DFT results

crystal; space group; functional; average volume per atom [Å^3/atom]
CoBe5; F-43m, No. 216; r²SCAN; 8.0